{"compound": "thortveitite-type In2Si2O7", "system": "+2% biaxial strain in the (001) plane", "method": "mBJ", "remark": "doubtful", "direction-averaged hole mass mh (harmonic mean) [mₑ]": 2.774}